Simulation summary

When a Zn atom (bonded to 6 O; 4.00 Å from the defect) at interstitial H (charge -1; as H on metal; nearest metals Ga at 1.6 Å, Zn at 1.9 Å, Ga at 3.0 Å, Ga at 3.3 Å and Ga at 3.6 Å) in a-GaZnO (Ga:Zn = 2:1) is calculated with DFT-r2SCAN (remark: not checked against measurements; a learned potential made the glass; usually not the lowest form at this charge; includes a lasting rearrangement of the glass; without the cell's charged background, about 0.2 eV higher per unit of positive charge; with the core hole its sign may differ), the Zn 1s binding energy shift in the initial-state approximation, relative to the Zn mean in the pristine film is 0.17 eV and the initial-state Zn 1s core-level binding energy shift relative to the same atom in the defect-free structure is 0.18 eV.